Simulation summary

formula	symmetry	theory	volume [Å³/atom]
OsTa₂Tc₂Zr	P3m1	r2SCAN	16.4
AlBiO₆Sr₂	Fm3̄m	r2SCAN	12.5